Calculated properties

cubic SrPtGe [P2₁3], dilute solid solution of ruthenium by r2SCAN meta-GGA (remark: it replaces Pt; with a chemical potential of -1.55 eV for the replaced atom) => ΔH_sol (elemental solute reference) 0.57 eV
WC-type ZrTe, dilute solid solution of arsenic by r2SCAN meta-GGA (remark: it replaces Te; with a chemical potential of -1.75 eV for the replaced atom) => ΔH_sol (elemental solute reference) -2.15 eV
B2 RuAl [Pm3̄m], dilute solid solution of silver by r2SCAN meta-GGA (remark: it replaces Ru; with a chemical potential of -0.44 eV for the replaced atom) => ΔH_sol (elemental solute reference) 0.19 eV
B2 RhAl [Pm-3m], dilute Si solute by r2SCAN meta-GGA (remark: it replaces Al; with a chemical potential of -2.33 eV for the replaced atom) => ΔH_sol (elemental solute reference) -1.21 eV
Co2Si [Pnma], dilute Ba solute by r2SCAN meta-GGA (remark: it replaces Si; with a chemical potential of -0.96 eV for the replaced atom) => ΔH_sol (elemental solute reference) 6.68 eV
orthorhombic Ca₃Rh₈B₆ [Fmmm], dilute solid solution of silicon by r2SCAN meta-GGA (remark: it replaces B; with a chemical potential of -1.11 eV for the replaced atom) => ΔH_sol (elemental solute reference) -1.30 eV
cubic ZrCu₂Zn [Fm3̄m], dilute solid solution of tin by r2SCAN meta-GGA (remark: it replaces Zn; with a chemical potential of -0.35 eV for the replaced atom) => ΔH_sol (elemental solute reference) -0.67 eV
orthorhombic MoGe₂, dilute solid solution of ruthenium by r2SCAN meta-GGA (remark: it replaces Mo; with a chemical potential of -0.43 eV for the replaced atom) => ΔH_sol (elemental solute reference) -0.01 eV